Relaxed structures from a DFT study of the gas-phase protolysis Al(CH3)(OH)Cl + H2O → Al(OH)2Cl + CH4

They can include metastable forms and fragments. Learned potentials proposed many of the starting structures.

A free molecule (1 Al, 1 C, 1 Cl, 4 H and 1 O atoms, singlet), relaxed in ωB97X-D3(BJ):
8
pbc="F F F"
Al 0.601 0.107 -0.227
C -1 -0.182 0.807
H -1.884 -0.307 0.163
H -0.902 -1.082 1.436
H -1.184 0.664 1.489
Cl 2.458 0.409 0.712
O 0.567 0.125 -1.919
H 1.345 0.266 -2.462

The reactants' complex (1 Al, 1 C, 1 Cl, 6 H and 2 O atoms, singlet), relaxed in ωB97X-D3(BJ):
11
pbc="F F F"
Al 0.021 -0.223 -0.398
C -0.239 1.683 -0.157
H 0.724 2.209 -0.042
H -0.857 1.91 0.727
H -0.742 2.129 -1.033
Cl 1.547 -0.794 -1.798
O -1.256 -1.365 -0.176
H -2.105 -1.357 -0.617
O 0.901 -1.018 1.187
H 0.275 -1.735 1.395
H 1.731 -1.439 0.911
